According to HISS, CuNiRuTa [Pmmm] has a lowest optical-branch frequency at the BZ center (negative for an imaginary mode) of 127.5 cm⁻¹. According to PBEsol, Hg2MgS5Zn2 [R3m] has a lowest optical-branch frequency at the BZ center (negative for an imaginary mode) of 21.91 cm⁻¹. According to PET-OMat-S (machine-learned potential), AgAuCa6In4 [I4/mmm] (remark: doubtful: it relaxed to a cell whose proportions differ from the given one's by over 8%) has a lowest optical-branch frequency at the BZ center (negative for an imaginary mode) of 39.74 cm⁻¹. According to rVV10, rhombohedral As2Te3 (uniaxial [0001] strain of -4.5%) has a lowest optical-branch frequency at the BZ center (negative for an imaginary mode) of -57.34 cm⁻¹. At the r2SCAN level, In4NAs2P [P3m1] shows a lowest optical-branch frequency at the BZ center (negative for an imaginary mode) of 34.71 cm⁻¹. According to HSEsol, Nb4Mo3Pt [Pmmm] has a lowest optical-branch frequency at the BZ center (negative for an imaginary mode) of 101.0 cm⁻¹. At the PET-OMAD-S (machine-learned potential) level, CdHg2Se5Zn2 [Imm2] shows a lowest optical-branch frequency at the BZ center (negative for an imaginary mode) of 16.10 cm⁻¹, a κl,avg (300 K) of 0.845 W m-1 K-1 and a mean phonon thermal conductivity κph at room temperature, excluding phonon-isotope scattering of 0.858 W m-1 K-1. At the r2SCAN level, fergusonite LaNbO4 (-2% (010) biaxial strain) shows a lowest optical-branch frequency at the BZ center (negative for an imaginary mode) of 80.37 cm⁻¹, a mean high-frequency relative permittivity of 4.454 and a long-wavelength index of refraction (isotropic average) of 2.110. In experiments on unstrained LaNbO4 (C2/c), the refractive index is 2.105 (at 589 nm, middle principal value). According to r²SCAN+D3(BJ), S3Sb2Sc2Te3 [R-3m] has a lowest optical-branch frequency at the BZ center (negative for an imaginary mode) of 17.53 cm⁻¹. According to r2SCAN, BeSe2Zn [Pna21] (at a pressure of 6 GPa) has a lowest optical-branch frequency at the BZ center (negative for an imaginary mode) of 65.91 cm⁻¹, a mean high-frequency relative permittivity of 6.025 and a long-wavelength index of refraction (isotropic average) of 2.455. According to PET-OMat-S (machine-learned potential), NiPd2Ta [P4/mmm] has a lowest optical-branch frequency at the BZ center (negative for an imaginary mode) of 90.35 cm⁻¹. According to MACE-MPA-0 (machine-learned potential), HfN4V3 [I4/mmm] has a lowest optical-branch frequency at the BZ center (negative for an imaginary mode) of -71.93 cm⁻¹.